Simulation summary

## cubic ZnTe in F-43m, interstitial-type Frank partial dislocation, b = 1/3⟨111⟩, ξ = ⟨110⟩, SF plane (111), best core geometry from the search, dipole configuration under periodic boundary conditions, core spacing 22 Å
r2SCAN meta-GGA results
remark: the same calculation in HSE06 missed its lab check
highest occupied electronic state of the two cores, referenced to the bulk valence band edge (bulk Eg = 1.8 eV): 0.44 eV
lowest empty electronic level of the two cores, referenced to the bulk Ev (Eg,bulk = 1.8 eV): 1.33 eV

## cubic Si in Fd-3m, non-dissociated screw dislocation, b = 1/2⟨110⟩, line direction ⟨110⟩, lowest-energy core found, periodic dislocation dipole, core separation 19 Å
r2SCAN meta-GGA results
remark: the same calculation in HSE06 missed its lab check
E_HOMO − E_VBM(bulk), with bulk Eg = 0.77 eV: 0.17 eV
lowest unoccupied state above the bulk valence band maximum, for a bulk band gap of 0.77 eV: 0.62 eV

## cubic AlP in F-43m, Shockley partial of 90° character, Burgers vector 1/6⟨112⟩, line along ⟨110⟩, glide plane (111), core structure: glide set, with the single-period reconstruction, dipole array with cores 19 Å apart
HSE06 on r²SCAN geometries results
remark: this method missed its lab check; the cell has little or no gap, so it may not be converged
highest occupied electronic state of the two cores, referenced to the bulk valence band edge (bulk Eg = 2.28 eV): 1.24 eV
lowest empty electronic level of the two cores, referenced to the bulk Ev (Eg,bulk = 2.28 eV): 1.58 eV

## cubic C in Fd-3m, intrinsic Frank partial, b = 1/3⟨111⟩, ξ = ⟨110⟩, SF plane (111), best core geometry from the search, dipole configuration under periodic boundary conditions, core spacing 11 Å
dielectric-dependent r²SCAN hybrid on r²SCAN geometries results
remark: the same calculation in HSE06 missed its lab check
E_HOMO − E_VBM(bulk), with bulk Eg = 5.59 eV: -0.06 eV
lowest unoccupied state above the bulk valence band maximum, for a bulk band gap of 5.59 eV: 4.51 eV

## GaAs in F-43m, 90° Shockley partial, Burgers vector 1/6⟨112⟩, line along ⟨110⟩, glide plane (111), core structure: glide set, with the single-period reconstruction, dipole array with cores 20 Å apart
r2SCAN meta-GGA results
remark: the same calculation in HSE06 missed its lab check; the cell has little or no gap, so it may not be converged
highest occupied electronic state of the two cores, referenced to the bulk valence band edge (bulk Eg = 0.96 eV): 0.20 eV
lowest empty electronic level of the two cores, referenced to the bulk Ev (Eg,bulk = 0.96 eV): 0.24 eV

## hexagonal InN in P6_3mc, threading edge dislocation (TED), b = (1/3)⟨11-20⟩, u = [0001], gliding on (1-100), lowest-energy core of those found, periodic array of dipoles, d_core–core = 19 Å
r2SCAN meta-GGA results
remark: the same calculation in HSE06 missed its lab check; a filled level lies in the conduction band, which a lone core would probably empty
E_HOMO − E_VBM(bulk), with bulk Eg = 0.08 eV: 0.62 eV
lowest unoccupied state above the bulk valence band maximum, for a bulk band gap of 0.08 eV: 0.75 eV

## cubic GaP in F-43m, intrinsic Frank partial, b = 1/3⟨111⟩, ξ = ⟨110⟩, SF plane (111), best core geometry from the search, dipole configuration under periodic boundary conditions, core spacing 17 Å
HSE06 on r²SCAN geometries results
remark: this method missed its lab check
highest occupied electronic state of the two cores, referenced to the bulk valence band edge (bulk Eg = 2.23 eV): 0.27 eV
lowest empty electronic level of the two cores, referenced to the bulk Ev (Eg,bulk = 2.23 eV): 1.75 eV

## cubic ZnSe in F-43m, Lomer dislocation, b = 1/2⟨110⟩, line direction ⟨110⟩, slip plane (001), lowest-energy core found, periodic dislocation dipole, core separation 19 Å
HSE06 on r²SCAN geometries results
remark: this method missed its lab check; the crystal between the cell's cores is strongly sheared
highest occupied electronic state of the two cores, referenced to the bulk valence band edge (bulk Eg = 2.42 eV): 1.06 eV
lowest empty electronic level of the two cores, referenced to the bulk Ev (Eg,bulk = 2.42 eV): 1.98 eV

## cubic AlSb in F-43m, undissociated 60° dislocation, Burgers vector 1/2⟨110⟩, line along ⟨110⟩, glide plane (111), core structure: glide set, with a 5/7 ring and a single period, dipole array with cores 21 Å apart
dielectric-dependent r²SCAN hybrid on r²SCAN geometries results
remark: the same calculation in HSE06 missed its lab check
highest occupied electronic state of the two cores, referenced to the bulk valence band edge (bulk Eg = 1.92 eV): 0.23 eV
lowest empty electronic level of the two cores, referenced to the bulk Ev (Eg,bulk = 1.92 eV): 1.33 eV

## AlAs in F-43m, perfect screw dislocation, Burgers vector 1/2⟨110⟩, line along ⟨110⟩, core structure: glide set, reconstructed with a double period, dipole array with cores 20 Å apart
dielectric-dependent r²SCAN hybrid on r²SCAN geometries results
remark: the same calculation in HSE06 missed its lab check
E_HOMO − E_VBM(bulk), with bulk Eg = 2.35 eV: 0.24 eV
lowest unoccupied state above the bulk valence band maximum, for a bulk band gap of 2.35 eV: 1.99 eV

## cubic BN in F-43m, Shockley partial of 90° character, b = 1/6⟨112⟩, line direction ⟨110⟩, slip plane (111), lowest-energy core found, periodic dislocation dipole, core separation 12 Å
HSE06 on r²SCAN geometries results
remark: this method missed its lab check
highest occupied electronic state of the two cores, referenced to the bulk valence band edge (bulk Eg = 5.79 eV): 1.91 eV
lowest empty electronic level of the two cores, referenced to the bulk Ev (Eg,bulk = 5.79 eV): 3.31 eV

## hexagonal AlN in P6_3mc, 1/6⟨2-203⟩ Frank–Shockley partial, partial with b = 1/6⟨2-203⟩ bounding a (0001) stacking fault, ξ ∥ ⟨11-20⟩, lowest-energy core of those found, dipole supercell with cores 16 Å apart
dielectric-dependent r²SCAN hybrid on r²SCAN geometries results
remark: the same calculation in HSE06 missed its lab check
highest occupied electronic state of the two cores, referenced to the bulk valence band edge (bulk Eg = 6.64 eV): 2.10 eV
lowest empty electronic level of the two cores, referenced to the bulk Ev (Eg,bulk = 6.64 eV): 4.78 eV

## cubic InP in F-43m, Shockley partial of 30° character, Burgers vector 1/6⟨112⟩, line along ⟨110⟩, glide plane (111), core structure: glide set, unreconstructed, dipole array with cores 20 Å apart
r2SCAN meta-GGA results
remark: the same calculation in HSE06 missed its lab check; the cell has little or no gap, so it may not be converged; bands overlap or are partly filled
highest occupied electronic state of the two cores, referenced to the bulk valence band edge (bulk Eg = 1.03 eV): 0.64 eV
lowest empty electronic level of the two cores, referenced to the bulk Ev (Eg,bulk = 1.03 eV): 0.62 eV

## SiC in F-43m, perfect screw dislocation, Burgers vector 1/2⟨110⟩, line along ⟨110⟩, core structure: shuffle set, in the middle of a six-membered ring, dipole array with cores 15 Å apart
HSE06 on r²SCAN geometries results
remark: this method missed its lab check
E_HOMO − E_VBM(bulk), with bulk Eg = 2.23 eV: 0.30 eV
lowest unoccupied state above the bulk valence band maximum, for a bulk band gap of 2.23 eV: 2.17 eV

## cubic CdTe in F-43m, Lomer dislocation, b = 1/2⟨110⟩, line direction ⟨110⟩, slip plane (001), lowest-energy core found, periodic dislocation dipole, core separation 23 Å
r2SCAN meta-GGA results
remark: the same calculation in HSE06 missed its lab check; the cell has little or no gap, so it may not be converged; the crystal between the cell's cores is strongly sheared
highest occupied electronic state of the two cores, referenced to the bulk valence band edge (bulk Eg = 1.17 eV): 0.85 eV
lowest empty electronic level of the two cores, referenced to the bulk Ev (Eg,bulk = 1.17 eV): 0.94 eV

## hexagonal GaN in P6_3mc, 30° Shockley partial dislocation on the basal plane, Burgers vector 1/3⟨1-100⟩, line along ⟨11-20⟩, glide plane (0001), core structure: Ga core: glide set, with its core atoms paired along the line; N core: glide set, unreconstructed, dipole array with cores 15 Å apart
r2SCAN meta-GGA results
remark: the same calculation in HSE06 missed its lab check; the cell has little or no gap, so it may not be converged; bands overlap or are partly filled
highest occupied electronic state of the two cores, referenced to the bulk valence band edge (bulk Eg = 2.37 eV): 1.10 eV
lowest empty electronic level of the two cores, referenced to the bulk Ev (Eg,bulk = 2.37 eV): 1.09 eV